## IrRh3As4I4, sheet
DFT-PBE results
remark: doubtful: the cell and its end members may not have kept one structure
enthalpy of mixing from the two-dimensional end members RhAsI and IrAsI of the same structure type: -5.388 meV atom⁻¹

## RhIrAs2I2, 2D sheet
MACE-MPA-0 (machine-learned potential) results
remark: doubtful: the cell and its end members may not have kept one structure
enthalpy of mixing from the two-dimensional end members RhAsI and IrAsI of the same structure type: -3.789 meV atom⁻¹